First-principles data

## zincblende gallium arsenide
DD-r2SCANH with spin-orbit coupling results
offset of the lowest direct gap above the band gap computed with DD-r²SCANH: 0.00 eV

## KNaBiS2 (P-1, no. 2)
DD-r2SCANH with spin-orbit coupling results
offset of the lowest direct gap above the band gap computed with DD-r²SCANH: 0.06 eV

## tantalum pentoxide (I-4, no. 82)
DD-r2SCANH with spin-orbit coupling results
offset of the lowest direct gap above the band gap computed with DD-r²SCANH: 0.06 eV

## NaBiSe2 (R-3m, no. 166)
DD-r2SCANH with spin-orbit coupling results
offset of the lowest direct gap above the band gap computed with DD-r²SCANH: 0.07 eV